Within HSE06, corrected for spin-orbit coupling, skutterudite iridium triarsenide is found to have an energy of formation of -0.6 eV/atom.

rhenium tetraboride (ReB4) (space group P6_3/mmc) was studied in r2SCANh, where its energy of formation equals -0.2 eV/atom.

monoclinic ZrO2 (space group P21/c) was studied in BEEF-vdW, where its energy of formation equals -3.4 eV/atom. Measurements on it find a formation enthalpy of -263.1 kcal/mol (monoclinic, 298 K).

Within r2SCAN meta-GGA, TeI4 (space group I41/amd) is found to have an energy of formation of -0.1 eV/atom. As measured, TeI4 (phase not stated) has a formation enthalpy of -42.16 kJ/mol (298.15 K, e.m.f.).

Within optB86b-vdW, nickel sulfate (NiSO4) (space group Cmcm) is found to have an energy of formation of -1.2 eV/atom. Experiment gives NiSO4 (Cmcm) a formation enthalpy of -208.1 kcal/mol, or -1.504 eV/atom (298 K).

Within B3LYP, orthorhombic copper monotelluride (remark: it relaxed far from the starting structure) is found to have an energy of formation of -0.1 eV/atom. In the lab, it shows a formation enthalpy of -6 kcal/mol (298 K).

Within revPBE+D3, rubidium hexafluorozirconate (Rb2ZrF6) (space group P-3m1) is found to have an energy of formation of -3.4 eV/atom.

Within DFT (PBEsol), InSb2Se4Br (space group C2/m) is found to have an energy of formation of -0.4 eV/atom.

Within PBE+D3, fluorite-type praseodymium dihydride is found to have an energy of formation of -0.7 eV/atom. Experimentally, it has a formation enthalpy of -200 kJ/mol (single crystal, 298 K).

Within HSEsol, lanthanum tetraboride (LaB4) (space group P4/mbm) is found to have an energy of formation of -0.6 eV/atom.

Within MS2, half-Heusler TiCoSb (space group F-43m) is found to have an energy of formation of -0.6 eV/atom.

2-manganese tetraphosphide was studied in vdW-DF-cx, where its energy of formation equals -0.4 eV/atom.

zinc blende ZnS was studied in B3LYP, where its energy of formation equals -1.0 eV/atom. When ZnS (F-43m) is measured, the formation enthalpy is -205 kJ/mol, or -1.06 eV/atom (zincblende, 298 K).

cubic strontium titanate was studied in DFT (PBE), where its energy of formation equals -3.1 eV/atom. Experimentally, SrTiO3 (Pm-3m) has a formation enthalpy of -1680.7 kJ/mol (298 K).

Within B3LYP, CsCl-type LuPd (space group Pm-3m) is found to have an energy of formation of -1.1 eV/atom.

Within DFT (PBE), Ca10Ge16B6O51 (space group Pba2) is found to have an energy of formation of -2.2 eV/atom.